Simulation summary

When cleavage of the SnCl$_2$–CO bond in gas-phase SnCl$_2$(CO) is calculated with r2SCAN-D4//ωB97X-D3(BJ) (remark: not checked against measurements), the bond dissociation energy at 0 K is 0.20 eV.
When the gas-phase dissociation CHBrI2 → CHBrI + I is calculated with PBE0-D3(BJ)//ωB97X-D3(BJ) (remark: not checked against measurements), the bond dissociation energy at 0 K is 1.86 eV.
We ran PBE0-D3(BJ)//ωB97X-D3(BJ) on the gas-phase dissociation (CH2SiCl2)2 → C2H4Cl3Si2 (SMILES Cl[Si]1C[Si](Cl)(Cl)C1) + Cl (parent molecule: 1,1,3,3-tetrachloro-1,3-disilacyclobutane) (remark: not checked against measurements) and found that its bond dissociation energy at 0 K is 4.66 eV.
We ran PBE0-D3(BJ)//ωB97X-D3(BJ) on the gas-phase dissociation GaMe3(PMe3) → GaMe3 + PMe3 (remark: not checked against measurements) and found that its bond dissociation energy at 0 K is 0.83 eV.
When the reaction RuH(CO)$_4$(g) → Ru(CO)$_4$(g) + H(g) is calculated with B2GP-PLYP-D3(BJ)//ωB97X-D3(BJ) (remark: not checked against measurements), the bond dissociation energy at 0 K is 2.12 eV.
When the gas-phase dissociation TaO(OMe)2 → Ta(OMe)2 + O is calculated with ωB97M-V//ωB97X-D3(BJ) (remark: not checked against measurements; a ground state's spin is unsure), the bond dissociation energy at 0 K is 7.53 eV.
We ran ωB97M-V//ωB97X-D3(BJ) on the gas-phase dissociation Hthd → (CH3)3CC(OH)CHCO + tBu (parent molecule: 2,2,6,6-tetramethyl-3,5-heptanedione (enol)) (remark: not checked against measurements) and found that its bond dissociation energy at 0 K is 3.58 eV.
When the gas-phase dissociation WO2I2 → WO2I + I is calculated with B2GP-PLYP-D3(BJ)//ωB97X-D3(BJ) (remark: not checked against measurements), the bond dissociation energy at 0 K is 3.52 eV.
When the reaction SiF(NCO)(g) → Si(NCO)(g) + F(g) is calculated with ωB97M-V//ωB97X-D3(BJ) (remark: not checked against measurements), the bond dissociation energy at 0 K is 6.39 eV.
When the gas-phase dissociation Se(NEtMe)(OH) → Se(NEtMe) + OH is calculated with ωB97M-V//ωB97X-D3(BJ) (remark: not checked against measurements), the bond dissociation energy at 0 K is 2.57 eV.
We ran ωB97M-V//ωB97X-D3(BJ) on the gas-phase dissociation AlH(nBu) → Al(nBu) + H (remark: not checked against measurements) and found that its bond dissociation energy at 0 K is 1.91 eV.
When the gas-phase dissociation LaCl2(OMe) → LaCl(OMe) + Cl is calculated with B2GP-PLYP-D3(BJ)//ωB97X-D3(BJ) (remark: not checked against measurements), the bond dissociation energy at 0 K is 5.26 eV.
We ran PBE0-D3(BJ)//ωB97X-D3(BJ) on the gas-phase dissociation TaCl5(thf) → TaCl5 + THF (thf: tetrahydrofuran) (remark: not checked against measurements) and found that its bond dissociation energy at 0 K is 1.06 eV.
We ran B2GP-PLYP-D3(BJ)//ωB97X-D3(BJ) on the reaction CClBrI$_2$(g) → CClI$_2$(g) + Br(g) (remark: not checked against measurements) and found that its bond dissociation energy at 0 K is 2.20 eV.
When the gas-phase dissociation AlCl2(OMe) → AlCl(OMe) + Cl is calculated with PBE0-D3(BJ)//ωB97X-D3(BJ) (remark: not checked against measurements), the bond dissociation energy at 0 K is 4.89 eV.
When the gas-phase dissociation As(tBu)Cl2 → AsCl2 + tBu is calculated with PBE0-D3(BJ)//ωB97X-D3(BJ) (remark: not checked against measurements), the bond dissociation energy at 0 K is 2.34 eV.
When the gas-phase dissociation MoCl(OEt) → Mo(OEt) + Cl is calculated with B2GP-PLYP-D3(BJ)//ωB97X-D3(BJ) (remark: not checked against measurements), the bond dissociation energy at 0 K is 4.38 eV.
We ran ωB97M-V//ωB97X-D3(BJ) on cleavage of the RuF(CO)$_3$–CO bond in gas-phase RuF(CO)$_4$ (remark: not checked against measurements) and found that its bond dissociation energy at 0 K is 0.83 eV.
When the gas-phase dissociation Si(NMe2)2(OiPr) → Si(NMe2)2 + OiPr is calculated with ωB97M-V//ωB97X-D3(BJ) (remark: not checked against measurements), the bond dissociation energy at 0 K is 2.84 eV.
When the gas-phase dissociation C5Me5 → C10H14 (SMILES C=C1C(C)=C(C)C(C)=C1C) + H (parent molecule: pentamethylcyclopentadienyl radical) is calculated with PBE0-D3(BJ)//ωB97X-D3(BJ) (remark: not checked against measurements), the bond dissociation energy at 0 K is 2.27 eV.
We ran r2SCAN-D4//ωB97X-D3(BJ) on the gas-phase dissociation Ga(allyl)Me2 → Ga(allyl)Me + CH3 (remark: not checked against measurements) and found that its bond dissociation energy at 0 K is 2.92 eV.
We ran B2GP-PLYP-D3(BJ)//ωB97X-D3(BJ) on Fe(PF$_3$) → Fe + PF$_3$ (gas phase) (remark: not checked against measurements; a ground state's spin is unsure) and found that its bond dissociation energy at 0 K is 0.09 eV.
When the gas-phase dissociation FeI2(CO) → FeI(CO) + I is calculated with CCSD(T)//ωB97X-D3(BJ) (remark: not checked against measurements), the bond dissociation energy at 0 K is 2.23 eV.
We ran CCSD(T)//ωB97X-D3(BJ) on cleavage of the AlF$_2$–NH$_2$ bond in gas-phase AlF$_2$(NH$_2$) (remark: not checked against measurements) and found that its bond dissociation energy at 0 K is 4.62 eV.